Computed values

r2SCAN-D4//ωB97X-D3(BJ) predicts that the gas-phase dissociation Zr(NMe2)2(OH) → Zr(NMe2)2 + OH (remark: not checked against measurements; a ground state's spin is unsure) has a bond dissociation energy at 0 K of 5.51 eV.

transition-state theory on HSE06-D3(BJ)//r2SCAN+rVV10 gives the reaction Si-H* + GeCl4 → Si-GeCl3* + HCl on H-capped silicon (100)-(2×1) surface, one H on each atom of the dimers (at a gas pressure of 10 Pa, in a 1.18 nm² simulation cell) (remark: r2SCAN+rVV10 missed its lab check on sticking probabilities; other bonds change too; with estimated vibrations) a log10 of the rate constant of the reaction from the adsorbed state in s⁻¹ (250 °C) of -1.9.

transition-state theory on r2SCAN+rVV10 predicts that the reaction HfCl4 → HfCl3* + Cl* at a full inhibitor layer of trimethoxy(propyl)silane (bound by Si(nPr)(OMe)3 → SiC6H15O3* + ½ H2; 1.9 per nm²) on clean (0001) facet of Ru (at a gas pressure of 10 Pa, in a 1.57 nm² simulation cell) (remark: not checked against measurements; from a constrained structure, not a true saddle; the inhibitors move aside, over an unknown barrier; the top may be a constrained point on the way into the layer; with estimated vibrations) has a Arrhenius activation energy of the reaction from the adsorbed state (250 °C) of 0.66 eV, a log10 of the prefactor of the reaction from the adsorbed state in s⁻¹ (250 °C) of 13.5, a log10 of the rate constant of the reaction from the adsorbed state in s⁻¹ (250 °C) of 7.1, a log10 of the reverse rate constant in s⁻¹ (250 °C) of -4.4 and a log10 of the reaction probability per collision (250 °C) of -1.6.

r2SCAN with HSE06 band edges gives Ca_Zr in polar orthorhombic ZrO2 (under the most favourable growth conditions for the dopant, Δμ_Ca = -5.67 eV and Δμ_Zr = -8.99 eV relative to the elemental phases) (remark: not checked against measurements) a formation energy with Fermi level at valence band top (charge 0) of 3.38 eV, a formation energy with Fermi level at valence band top (charge -2) of 5.38 eV and a formation energy with Fermi level in mid gap of -0.12 eV.

r2SCAN+rVV10 on r2SCAN geometries predicts that a single Mo interstitial in a-C:H with 36% H content (q = 0, mean over supercells) (remark: not checked against measurements; the glass is a bond-switching model; an electronic state is unsure; a lower path may be missing) has a barrier to migrate 10 Å from its lowest site of 4.36 eV.

HSE06 hybrid DFT gives the O_i-Al_Si associate in β-Si3N4 (P6_3/m, No. 176) (charge 0, spin 1/2, about C1 symmetry, nucleus: Al with 4 N at 1.80 to 1.99 Å and 1 O at 1.99 Å, part of the defect, 1.99 Å from the atom with the most spin) (remark: the isotropic part lacks core polarization) a principal ²⁷Al hyperfine value (smallest in size) of -18.8 MHz, a principal ²⁷Al hyperfine value (middle in size) of -20.1 MHz and a principal ²⁷Al hyperfine value (largest in size) of -21.0 MHz.

ωB97M-V/C-PCM//B3LYP-D4 gives the aqueous reaction H3PO4 + Zn(OH)(OSn(OH)3)(H2O)2 → Zn(OH)(OP(O)(OH)2)(H2O)2 + Sn(OH)4 (undissociated molecules at 1 mol/L in pure water, no explicit solvent) (remark: checked against only a few measurements) a Gibbs energy of reaction at 25 °C of -48.3 kJ/mol.

r2SCAN-D4//ωB97X-D3(BJ) gives the gas-phase dissociative electron attachment e⁻ + SiMe(NCO) → SiMe + NCO⁻ (remark: not checked against measurements) a thermochemical threshold energy at 0 K of 1.34 eV.